Simulation summary

When tetragonal CuGaI4 (I-4, no. 82) is calculated with r2SCAN, the magnetic moment is 0.00 μB per atom.
We ran HSE06 on Sr4As2O (I4/mmm) and found that its magnetic moment is 0.00 μB per atom.